At the DFT-PBE level, the (010) surface plane of AlGa2P2As (Imm2) (7.8 Å film) shows a theoretical band gap of 1.14 eV. According to DFT (LDA), ordered In0.625Ga0.125Al0.25Sb (Imm2) has a density of 5.485 g/cm³, a mean distance to the nearest neighbour of 2.696 Å, a lattice constant a of 8.943 Å, a lattice constant b of 8.944 Å, a lattice constant c of 12.65 Å and a mean distance from Ga to its 4 nearest neighbours of 2.656 Å. According to PET-MAD-S 1.6 (machine-learned potential), the (010) surface plane of TaZrN2 (C2/m) (4.6 Å film) has a surface energy of 2.63 J/m2. According to DFT (r2SCAN), ordered Ge0.4Si0.6 (P-1) has a theoretical widest gap near the Fermi level of 0.676 eV and a theoretical gap between filled and empty levels of 0.676 eV.